Calculated properties

## MoNbO₈VW (Pmmm, orthorhombic)
PBEsol results
remark: doubtful: the cell and its end members may not have kept one structure
ΔE_mix vs. Pmmm VW₂NbO₈ and Pmmm VMo₂NbO₈: 1.904 meV atom⁻¹